{"formula": "LiTaSe3", "sg": "No. 161", "xc": "HSE06", "remark": "doubtful: the cells may differ in a second way, such as a distortion that only some of them made, so their differences needn't come from the stated change", "calculated direct gap Eg,dir [eV]": 1.448}